DFT results

BN [F-43m], Cr on B's site, charge -1, spin 2, about Cs symmetry, nucleus: B with 4 N at 1.51 to 1.58 Å, 2.61 Å from the atom with the most spin, mean of 2 alike | hybrid DFT (HSE06) | e²qQ/h for ¹¹B: -0.48 MHz | quadrupolar asymmetry parameter η<sub>Q</sub>: 0.47 | net spin within the atom's Voronoi cell: 0.023 electrons | integrated s spin density inside the atomic PAW sphere: 0.003 electrons | spin-up minus spin-down p occupation in the atom's PAW sphere: 0.007 electrons
breakdown of surface-bound CCHCHCHC to adsorbed CHCHC and CHC fragments on (010)-oriented ScSi (Sc/Si surface termination, unit cell edges c < a < b) | optB88-vdW//rev-vdW-DF2 (remark: the same calculation in rev-vdW-DF2 missed its lab check; a much lower path may exist) | energy barrier for the surface reaction from the adsorbed initial state: 1.69 eV
O/H-Ge(110) (one H atop every surface Ge, 1.5 O per nm²), removal of one surface atom as GeO(g), cell area 1.36 nm² | rev-vdW-DF2//r2SCAN+rVV10 (remark: not checked against measurements; an upper bound) | removal energy of the most easily removed site found, with surface species providing any ligands: 3.04 eV
amorphous In-Ga-Zn-O (In:Ga:Zn = 3:2:1), O atom (bonded to 1 In and 2 Ga; 3.16 Å from the defect) at interstitial H (charge +1; as a hydroxyl; nearest metals Ga at 2.4 Å, Zn at 2.5 Å, Ga at 2.8 Å, Zn at 2.9 Å and Ga at 3.1 Å) | DFT (r2SCAN) (remark: such values missed their lab check; a learned potential made the glass) | NQCC C_Q for ¹⁷O: 5.11 MHz | η<sub>Q</sub>: 0.18
Co [Fm-3m, no. 225], [100] tensile deformation with full transverse and shear relaxation | DFT (PBEsol) (remark: past the first instability in PBEsol) | strain perpendicular to both the pulling direction and [010] at 15% axial extension: -3.8 % | strain perpendicular to both the pulling direction and [010] at 17.5% axial extension: -4.2 % | strain perpendicular to both the pulling direction and [010] at 20% axial extension: -4.5 % | strain perpendicular to both the pulling direction and [010] at 22.5% axial extension: -4.8 % | strain perpendicular to both the pulling direction and [010] at 25% axial extension: -5.2 % | strain perpendicular to both the pulling direction and [010] at 27.5% axial extension: -5.5 %
β-Si<sub>3</sub>N<sub>4</sub>(0001) at a coverage of 6.0 F nm⁻² plus 6.0 NH nm⁻², reaction Si* + F* + CH3SH(g) → Si(SCH3)* + HF(g) at a top Si atom (originally bonded to 3 N and 1 F), cell area 1.50 nm² | rev-vdW-DF2//r2SCAN+rVV10 (remark: not checked against measurements) | energy change on ligand uptake: 0.85 eV
adsorbed Mo(PF<sub>3</sub>)<sub>3</sub> splitting into adsorbed Mo(PF<sub>3</sub>)<sub>2</sub> and PF<sub>3</sub> on tetragonal MoSi<sub>2</sub>(110) with Mo/Si termination | optB88-vdW//rev-vdW-DF2 (remark: this method puts whole depositions too far uphill; a ligand is bound by another atom than usual) | ΔE<sub>rxn</sub> (species adsorbed separately): 0.12 eV
(0001) slab in vacuum with 6 cation layers cleaved from bulk wurtzite ZnO (space group P6_3mc), 3 each of F⁻ and H⁺ adsorbed on the positive and negative surfaces, respectively, per 2×2 cell of 36 Å² | PBEsol on r2SCAN+rVV10 geometries (remark: not checked against measurements; unsure, as the film's gap is nearly or fully closed in r2SCAN+rVV10; sensitive to the arrangement of H) | vacuum level difference between the polar faces (positive minus negative): 5.55 eV
cyclo[C(CH<sub>2</sub>CH<sub>3</sub>)CH<sub>2</sub>CH<sub>2</sub>CH<sub>2</sub>CH](ads) on RuAl(110), Al/Ru-terminated | optB88-vdW//rev-vdW-DF2 (remark: the same calculation in rev-vdW-DF2 missed its lab check) | energy of adsorption (negative = exothermic): -1.39 eV | formation energy ΔE<sub>f</sub> with respect to gaseous CH<sub>4</sub> and H<sub>2</sub>: 4.49 eV
molybdenite (MoS<sub>2</sub>) [P6<sub>3</sub>/mmc, no. 194], pair made of a N-on-S substitution and a Ta-on-Mo substitution (N<sub>S</sub>–Ta<sub>Mo</sub>), 2H polytype, at the measured lattice, charge 0, atom: N with 2 Mo at 2.00 Å and 1 Ta at 2.02 Å, part of the defect | DFT (r2SCAN) | ground-state partial charge on nitrogen from Bader analysis: -1.17 e
monoclinic ZrO<sub>2</sub>, Hf<sub>i</sub> migration, path: the lowest for long-range travel along one line, charge +2 | DFT (PBEsol) (remark: not checked against measurements) | E<sub>m</sub>: 2.39 eV
4H-SiC, pair made of a Cl-on-C substitution and a Ti-on-Si substitution (Cl<sub>C</sub>–Ti<sub>Si</sub>), 4H polytype, charge +1, spin 1, on the quasi-cubic site of C and the quasi-cubic site of Si, about Cs symmetry, nucleus: C with 4 Si at 1.87 to 1.89 Å, 5.98 Å from the atom with the most spin | PBEsol on HSE06 geometries (remark: the ground state is unsure) | A<sub>iso</sub>(¹³C): 14.1 MHz | dipolar part of the ¹³C hyperfine interaction, (A∥ − A<sub>iso</sub>)/2: 0.60 MHz | net spin within the atom's Voronoi cell: 0.025 electrons
MoOCl<sub>3</sub> on Mo(110) with 3.6 preadsorbed C<sub>2</sub>H<sub>5</sub> per nm², A = 1.12 nm² | rev-vdW-DF2 (remark: this method missed its lab check on clean surfaces; it may split as it lands; an adsorbed state may be short-lived) | ΔE<sub>ads</sub> relative to the clean surface (positive = weaker adsorption): 0.97 eV
gas-phase protolysis RhCp(CO)2 + CH3C(O)OH → Rh(CH3C(O)O)(CO)2 + CpH | PW6B95-D3(BJ)//ωB97X-D3(BJ) (remark: the same calculation in ωB97M-V missed its lab check on activation energies; part of the path wasn't followed, so the barrier may be higher) | activation enthalpy at 298 K relative to the separated reactants on the singlet surface: 97.8 kJ mol⁻¹
all-amorphous Al<sub>2</sub>O<sub>3</sub>-on-In<sub>3</sub>GaZn<sub>2</sub>O<sub>8</sub> stack, Zn atom (bonded to 4 O at 1.91 to 2.00 Å; 2.4 Å from the defect's centre; 6.6 Å into the amorphous In3GaZn2O8 from the interface) at interstitial H (charge +1; 6.8 Å into the amorphous In3GaZn2O8 from the interface) in a stack | r2SCAN ΔSCF on HSE06 geometries (remark: atoms' shifts narrowly missed their lab check; one small model of the interface) | Zn 2p chemical shift relative to the same atom in the absence of the defect: 0.79 eV
NbSi<sub>2</sub> [P6<sub>2</sub>22, no. 180], Co<sub>i</sub> migration | DFT (r2SCAN) (remark: not checked against measurements) | activation energy for migration in the [100] direction: 2.46 eV | activation energy for migration in three dimensions: 2.51 eV | solution energy at the highest saddle point, relative to bulk Co: 3.61 eV
α-cristobalite SiO<sub>2</sub>(101) with 4.9 NH<sub>2</sub> per nm², etch step (*O)SiF3 + HF(g) + HF(g) → *OH + HF(g) + SiF4(g) (HF breaking the last Si-O back bond, with a second HF as the proton's relay; once the site has reacted with 2 HF), in-plane cell area of 1.63 nm² | transition-state theory on rev-vdW-DF2//r2SCAN+rVV10 (remark: r2SCAN+rVV10 missed its lab check on barriers; a higher saddle may lie on the way; a lower path may exist; a proton is already shared or passed in the adsorbed state; other bonds change too; the surface is metastable, as it has a lower form) | log10 of the rate constant in s⁻¹ for reaction from the adsorbed state at 25 °C: -16.4 | log10 of the rate constant in s⁻¹ for reaction from the adsorbed state at 250 °C: -3.7 | log10 of the rate constant in s⁻¹ for reaction from the adsorbed state at 600 °C: 3.1
amorphous In-Ga-Zn-O (In:Ga:Zn = 1:2:1), O atom (bonded to 2 Ga and 1 Zn; 2.93 Å from the defect) at an O vacancy (charge +2; the missing O was bonded to 2 Ga and 1 Zn; nearest metals Zn at 2.1 Å, Ga at 2.3 Å, Ga at 2.9 Å, Ga at 3.0 Å and Zn at 3.7 Å) | DFT (r2SCAN) (remark: not checked against measurements; a learned potential made the glass; without the cell's charged background, about 0.2 eV higher per unit of positive charge; with the core hole its sign may differ) | initial-state O 1s core-level binding energy shift relative to the O average in the defect-free film: -0.45 eV | initial-state O 1s core-level binding energy shift relative to the same atom in the defect-free structure: -0.25 eV
bare α-Al2O3(0001), reaction SiH2(NEt2)2 → SiH2(NEt2)* + NEt2* (dissociative adsorption), simulation cell of area 1.37 nm² | RPBE//r2SCAN+rVV10 (remark: not checked against measurements) | adsorption energy E<sub>ads</sub> of the reactant (negative = exothermic): -1.11 eV | reaction energy relative to the separated reactants: 0.11 eV | ΔE from the isolated reactants to the product at the lowest-energy site found: 0.17 eV
CuCl (110) surface, reaction Cu(acac)* → Cu vacancy + Cu(acac)(g) at a top Cu atom (originally bonded to 3 Cl), cell area 1.60 nm² | RPBE//r2SCAN+rVV10 (remark: not checked against measurements; the whole slab distorted, so it may not be the real surface) | energy required for desorption of the etch product: 0.40 eV
a-Ga-Zn-O (cation ratio Ga:Zn = 1:2), Zn atom (bonded to 4 O at 1.94 to 2.04 Å), quenched structure 5, no defects | r2SCAN with semicore states (remark: such values missed their lab check; a learned potential made the glass; the sign means little, as η is near 1) | ⁶⁷Zn NMR quadrupolar coupling parameter C_Q: 14.3 MHz
HfO2 [Pca21], C on O's site next to Si on Hf's site, charge +1, spin 1/2, on the O site with 4 Hf at a mean 2.18 Å, about C1 symmetry, nucleus: Hf with 7 O at 2.03 to 2.27 Å, 3.47 Å from the atom with the most spin | hybrid DFT (HSE06) (remark: the electron may be partly the host's own) | net spin within the atom's Voronoi cell: 0.009 electrons | spin-up minus spin-down p occupation in the atom's PAW sphere: 0.001 electrons | d-orbital spin population in the atom's PAW sphere: 0.008 electrons
amorphous In-Ga oxide (In:Ga = 3:1), In atom (bonded to 5 O; to 6 O without the defect; 2.75 Å from the defect) at an O vacancy (charge +2; the missing O was bonded to 4 In; nearest metals In at 2.2 Å, In at 2.4 Å, In at 2.7 Å, In at 2.7 Å and In at 3.3 Å) | DFT (r2SCAN) (remark: not checked against measurements; a learned potential made the glass; includes a lasting rearrangement of the glass; without the cell's charged background, about 0.2 eV higher per unit of positive charge; with the core hole its sign may differ) | initial-state In 1s core-level binding energy shift relative to the In average in the defect-free film: 0.21 eV | initial-state In 1s core-level binding energy shift relative to the same atom in the defect-free structure: -0.20 eV
IrSi [Pnma], I migration by the interstitial mechanism, at rest I takes a site of Si and pushes that atom out, in the fastest direction, along [001] | r2SCAN + harmonic transition-state theory (remark: not checked against measurements; the lowest interstitial has a host atom off its site, which may take a high barrier to reach; the small cell strains the interstitial, raising its energy; the small cell strains the saddle, raising its energy; one saddle of the network is mostly a move of host atoms, with an assumed prefactor; a lower path may have been missed; most of the impurity would be trapped at vacancies, so a measured diffusivity would be lower; reaching this path from the most stable site may cost more) | log₁₀[D(100 °C)/(m² s⁻¹)]: -47.4 | log₁₀[D(400 °C)/(m² s⁻¹)]: -29.4 | log₁₀[D(800 °C)/(m² s⁻¹)]: -21.1 | effective activation energy of diffusivity, −k<sub>B</sub> d(ln D)/d(1/T), at 400 °C: 2.98 eV | log10 of the diffusion pre-exponential factor D<sub>0</sub> (m²/s) at 400 °C: -7.0
ZB InP, antisite In on the P sublattice (In<sub>P</sub>), net magnetization 2 μB (q = 0), 1 μB (q = -1) | DD-r2SCAN (remark: such barriers missed their lab check, and real ones can be far lower) | Marcus activation energy for electron capture by the defect in charge state 0: 0.04 eV | Marcus hole-capture barrier, q = -1: 0.61 eV
transition state of the gas-phase ligand exchange Ni(Me-amd)2 + SiH2Cl2 → Ni(Me-amd)Cl + SiH2ClN(C(CH3)(NCH3))(CH3), triplet path, step 2 of 2; Me-amd: N,N'-dimethylacetamidinate | ωB97X-D3(BJ) | Ni-N internuclear distance for the bond broken in going from reactants to products: 2.06 Å | Ni-N Mayer bond order (bond broken by the reaction): 0.74 | Si-Cl internuclear distance for the bond broken in going from reactants to products: 2.29 Å | Si-Cl Mayer bond order (bond broken by the reaction): 0.75 | d(Ni–Cl) for the bond formed by the reaction: 2.38 Å | Ni-Cl MBO (bond formed on reaction): 0.45
the intermediate in the aqueous cleavage of the Si-O bond of Si(OH)2F-OSi(OH)3 (a cluster model of SiO2) by F⁻, 6 further explicit waters, etchant at 1 mol/L, associative path; at this point: adduct | ωB97M-V/SMD//B3LYP-D4 | Wiberg bond order (WBO) of the silicon–oxygen bond to the leaving group: 0.66 | IAO partial charge of the central Si: 1.94 e | IAO partial charge of the leaving oxygen atom: -1.03 e
reactant complex of the gas-phase reaction Mo(N(CH3)2)4 + Si(OH)(NH2)3 → Mo(OSi(NH2)3)(N(CH3)2)3 + HN(CH3)2, singlet; second reactant: a molecular model of a silanol on nitride; surface modeled: silicon nitride | ωB97X-D3(BJ) (remark: spin-contaminated) | Mo-N internuclear distance for the bond broken in going from reactants to products: 1.96 Å | Mo-N Mayer bond order (bond broken by the reaction): 0.79 | H-O internuclear distance for the bond broken in going from reactants to products: 0.99 Å | H-O Mayer bond order (bond broken by the reaction): 0.86 | d(Mo–O) for the bond formed by the reaction: 3.77 Å | Mo-O MBO (bond formed on reaction): 0.02
initially clean Nb(110) after adsorption of 4.3 N atoms per nm², cell area 0.92 nm² | r2SCAN+rVV10 | Q<sub>Bader</sub> (mean) of added N bound to 5 Nb: -1.64 e | average N-Nb distance for added N with 5 bonded Nb neighbors: 2.190 Å
W on Ga's site with added F near the interface of amorphous HfO2 on amorphous InGaZnO4, 6.1 Å into the amorphous InGaZnO4 from interface 1 | HISS (remark: one site in one model; shallow levels aren't counted; includes a wider rearrangement of the stack) | stable charge state across the a-InGaZnO<sub>4</sub> band gap: 2 e
vacancy-compensated La-doped rocksalt Zn<sub>0.67</sub>Mg<sub>0.33</sub>O (La on 4.17% and vacancies on 2.08% of all cation sites), unstressed, disorder represented by a single Zn<sub>29</sub>Mg<sub>16</sub>La<sub>2</sub>O<sub>48</sub> quasirandom cell | HSE06 on r2SCAN+rVV10 geometries (remark: the same calculation in r2SCAN+rVV10 missed its lab check) | energy referenced to the wurtzite polymorph: 126.9 meV per formula unit
a-In-Zn-O (cation ratio In:Zn = 2:1), Zn atom (bonded to 3 O; to 4 O without the defect; 2.74 Å from the defect) at interstitial H (charge -1; as a hydroxyl; nearest metals Zn at 2.4 Å, Zn at 2.7 Å, Zn at 2.7 Å, In at 2.8 Å and In at 2.9 Å) | HSE06 on r2SCAN geometries (remark: such values missed their lab check; a learned potential made the glass; it may ionize in a larger cell; metals trap two of the electrons, and in HSE06 such forms are almost never as stable as charge +1; includes a lasting rearrangement of the glass) | ⁶⁷Zn NMR quadrupolar coupling parameter C_Q: 12.6 MHz